Calculated properties

reaction SiHCl3* → SiHCl2* + Cl* on Si-terminated PtSi(011) (axes b < a < c) precovered with 3.8 CH2CHCH2 per nm², simulation cell of 1.58 nm² in the surface plane; RPBE//rev-vdW-DF2 (remark: not checked against measurements); ΔE_rxn (species adsorbed separately) -0.55 eV
otherwise uncovered (110) GaAs at a lateral lattice strain of −1.5%, reaction H* + H* → H2(g) (recombinative desorption) at two bonded surface atoms (Ga-H and As-H), 1.31 nm² slab cell; r2SCAN+rVV10 (remark: not checked against measurements); E_rxn to fully separated products 0.15 eV; reaction energy to the adsorbed products, before desorption 0.07 eV; energy cost of desorbing the gaseous product from the surface 0.08 eV